Calculations on an O atom (neighbours Ga at 1.83 Å (which has 4 O), Ga at 1.87 Å (4 O), In at 2.17 Å (6 O)) in glassy InGaZnO4 (defect-free, melt-quenched sample 7) with DFT-r2SCAN (remark: not checked against measurements; a learned potential made the glass) yield an initial-state chemical shift of the O 1s binding energy from its mean in the defect-free film of -0.11 eV.